{"compound": "Ge(100)(2×1) with two Br atoms per dimer (one on each Ge)", "system": "etch step (*Ge)GeBr3 + HCl(g) → *GeH + GeBr3Cl(g) (HCl breaking the last Ge-Ge back bond; once the site has reacted with 2 Br2), lateral cell size: 1.28 nm²", "method": "r²SCAN+rVV10", "remark": "includes the strain of a crowded layer; other bonds change too; the saddle covers only a later part of the step", "change in the cell's outward dipole (at the transition state, from the surface before the step) [e Å]": 0.14, "Hirshfeld charge of the reacting Cl atom (at the transition state) [e]": -0.12, "Hirshfeld charge of the reacting H atom (at the transition state) [e]": -0.01}
{"compound": "bare α-Al2O3(0001)", "system": "reaction Zr(NEtMe)4 → Zr(NEtMe)3* + NEtMe* (dissociative adsorption), 1.37 nm² cell", "method": "r²SCAN+rVV10", "change in the cell's outward dipole (with the products adsorbed, from the surface before the step) [e Å]": 0.39}